## Sn4GeSi7 in P1, Bi substituting for Sn (site 2 of 4), 1 in 12
r²SCAN+SOC results
density of states within about 0.4 eV of the Fermi energy: 0.146 states/eV per atom

## Ni3PtPd3Al in C2/c
GGA-PBEsol results
remark: doubtful
density of states within about 0.4 eV of the Fermi energy: 1.130 states/eV per atom

## Sc2AuAg3 in P4mm
r²SCAN results
density of states within about 0.4 eV of the Fermi energy: 0.353 states/eV per atom

## D024 TiPt3 in P63/mmc, substitutional Cu impurity at the Ti site (site 2 of 2), 1 of 8 replaced
r²SCAN+rVV10 results
density of states within about 0.4 eV of the Fermi energy: 0.507 states/eV per atom

## monoclinic LaPtGe3 in P2/m, substitutional Al impurity at the Ge site (site 2 of 3), 16.7% Al-doped
HSE results
density of states within about 0.4 eV of the Fermi energy: 0.301 states/eV per atom

## MoSi2-type Au2Al, substitutional Ge impurity at the Al site, 1 of 16 replaced
r²SCAN results
density of states within about 0.4 eV of the Fermi energy: 0.232 states/eV per atom

## MgScCu4 in F-43m, Ag substituting for Mg, 12.5% Ag
DFT-LDA results
density of states within about 0.4 eV of the Fermi energy: 0.502 states/eV per atom

## hexagonal SrNi2Ge in P63/mmc, neutral antisite Ni on the Ge sublattice, supercell of 32 atoms
GGA-PBEsol results
density of states within about 0.4 eV of the Fermi energy: 0.661 states/eV per atom

## HfNi4Si2 in P42/mnm, Sn substituting for Si, 1 in 8
GGA-PBEsol results
density of states within about 0.4 eV of the Fermi energy: 0.739 states/eV per atom

## CaAu6Zn6 in P6/mmm, neutral Zn vacancy, 39-atom cell
r²SCAN results
density of states within about 0.4 eV of the Fermi energy: 0.323 states/eV per atom

## InGa3N2As2 in Cmm2, C substituting for N, 1 in 8
r²SCAN results
density of states within about 0.4 eV of the Fermi energy: 0.130 states/eV per atom

## orthorhombic Ti6WIr5 in Cmmm, neutral Ir vacancy (site 2 of 3), supercell of 36 atoms
vdW-DF2 results
density of states within about 0.4 eV of the Fermi energy: 0.807 states/eV per atom

## orthorhombic Ca5MgGa2 in Fmmm, neutral Ga vacancy, supercell of 32 atoms
r²SCAN results
density of states within about 0.4 eV of the Fermi energy: 0.826 states/eV per atom

## Pt4NiCu11 in Fmmm, neutral Pt-on-Cu antisite (site 5 of 5), 32-atom cell
r²SCAN+SOC results
density of states within about 0.4 eV of the Fermi energy: 0.656 states/eV per atom

## hexagonal Mg2PdGa3 in P63/mmc, substitutional Al impurity at the Ga site, 1 of 18 replaced
HSE03 results
density of states within about 0.4 eV of the Fermi energy: 0.241 states/eV per atom

## cubic perovskite SrFeO3, substitutional B impurity at the O site, 1 of 24 replaced
r²SCAN results
density of states within about 0.4 eV of the Fermi energy: 0.148 states/eV per atom
spin polarization near the Fermi level: -3.44 %
cell spin magnetic moment: 36.75 μ_B
maximum site-projected spin moment: 3.858 μ_B

## tetragonal Ti2MoAu in P4/mmm, neutral antisite Mo on the Ti sublattice, supercell of 32 atoms
r²SCAN+rVV10 results
density of states within about 0.4 eV of the Fermi energy: 0.799 states/eV per atom

## Fe8Co2Ni5Pt in I-42m, middle pair
GGA-PBEsol results
density of states within about 0.4 eV of the Fermi energy: 1.032 states/eV per atom
spin polarization near the Fermi level: -21.48 %
cell spin magnetic moment: 53.94 μ_B
maximum site-projected spin moment: 2.630 μ_B
pair association energy (negative favors association): -0.049 eV

## cubic Ti2MoCo in Fm-3m, substitutional Sc impurity at the Ti site, 1 of 16 replaced
r²SCAN results
density of states within about 0.4 eV of the Fermi energy: 0.934 states/eV per atom

## AlB2-type YB2
HSE results
density of states within about 0.4 eV of the Fermi energy: 0.247 states/eV per atom

## trigonal PdBiSe in P3m1
rev-vdW-DF2 results
density of states within about 0.4 eV of the Fermi energy: 0.458 states/eV per atom

## tetragonal CoPt4Ni2Cu in P4mm
optPBE-vdW results
density of states within about 0.4 eV of the Fermi energy: 1.214 states/eV per atom
spin polarization near the Fermi level: -33.69 %
maximum site-projected spin moment: 1.869 μ_B

## orthorhombic TiMoAuAl in Pmmm
BEEF-vdW results
density of states within about 0.4 eV of the Fermi energy: 0.644 states/eV per atom

## trigonal NbS in P-3m1
WC results
density of states within about 0.4 eV of the Fermi energy: 0.634 states/eV per atom